Computed values

| Formula | Symmetry | System | Theory | Remark | Result |
|---|---|---|---|---|---|
| tetragonal Al2S3 | - | point defect P_S, Wyck. 16h, x/a = 0, y/b = 0.02, z/c = 0.41 | r2SCAN with HSE06 band edges | further charges may be stable | no. of unpaired electrons for defect charge 0 1; no. of unpaired electrons for defect charge -1 0.00 |
| beta-Si3N4 | - | (V_N–V_Si) defect complex | r²SCAN | - | ε(+1/+2) − Ev -0.23 eV; ε(0/+1) − Ev 0.43 eV; ε(-1/0) − Ev 1.01 eV; ε(-3/-1) − Ev 1.66 eV |
| Ba4 In1 Ir3 O12 | C2/m, #12 | - | r²SCAN | - | cell volume per atom 14.3 Å³ per atom |
| Al2 As3 In1 | Cc, #9 | point defect Sn_In | r2SCAN+rVV10 with HSE06 band edges | - | no. of unpaired electrons for defect charge +1 0.00; no. of unpaired electrons for defect charge 0 1; no. of unpaired electrons for defect charge -1 0.00 |
| Rb2Cu2TiS4 | P42/mcm | Co on Cu's site, in the growth that favours it most | r2SCAN with HSE06 band edges | further charges may be stable | formation energy (EF = Eg/2) 0.01 eV |
| La3Ga5TaO14 | P321 | (10-11) surface, ending in Ga over 2 O and, on the other side, ending in 2 O over La | r²SCAN | - | average surface energy 0.78 J m⁻²; average tensile surface stress (τ11 + τ22)/2 0.9 N/m |
| Ba1 O11 Ti5 | P2_1/c, #14 | point defect V_Ti, 4e (0.49, 0.17, 0.07) | r2SCAN with HSE06 band edges | - | ε(0/+2) − Ev 1.00 eV; Ec − ε(0/+2) 3.28 eV; ε(-1/0) − Ev 1.45 eV; Ec − ε(-1/0) 2.84 eV |
| Mg1 Sb2 Sr2 | Cmc2_1, #36 | point defect Sr_i, under the most favorable growth conditions for the defect | r2SCAN+rVV10 with HSE06 band edges | - | formation energy (EF = Eg/2) 0.73 eV |
| (010) Ba1 N2 V1 surface | Cmce, #64 | outermost layer Ba, subsurface N | r²SCAN | - | scalar surface stress ½ Tr f (positive if tensile) 1.0 N/m |
| Mg3ZnTe4 | P-43m | Te vacancy | r2SCAN+rVV10 with HSE06 band edges | - | ε(0/+2) − Ev 1.38 eV; Ec − ε(0/+2) 1.44 eV; ε(-1/0) − Ev 2.39 eV; Ec − ε(-1/0) 0.43 eV; ε(-2/-1) − Ev 2.63 eV; Ec − ε(-2/-1) 0.19 eV |
| beta-BaZrF6 | - | point defect Zr_i | r2SCAN with HSE06 band edges | further charges may be stable | PL FWHM (300 K, hole capture, initial charge +3) 0.79 eV |
| C-type Sc2O3 | - | (Si_Sc–H_i) defect complex | HSE | - | metastable ε(-2/-1) − Ev 5.31 eV; metastable Ec − ε(-2/-1) 0.39 eV |
| Mg1 O3 Sn2 | Pnma, #62 | point defect Co_Mg, under the most favorable growth conditions for the defect | r2SCAN with HSE06 band edges | - | formation energy (EF = Eg/2) 0.57 eV |
| Li3 P7 | P2_12_12_1, #19 | point defect O_P, position 4a, x/a = 0.03, y/b = 0.93, z/c = 0.23 | r2SCAN with HSE06 band edges | - | FWHM at 300 K of the luminescence from electron capture by a centre of charge 0 0.42 eV |
| α-quartz GeO2 | P3_121, #152 | interstitial B (B_i) diffusion, charge state +3 | HSE | r2SCAN's barrier changed by +0.32 eV from the smaller supercell to the larger, so it may not be converged in the cell's size | Em along [0 0 1] 0.82 eV |
| (001) F5 Sr1 V1 surface | P2_1/c, #14 | outermost layer F, subsurface F and F | r2SCAN+U | - | surface formation energy 0.40 J m⁻² |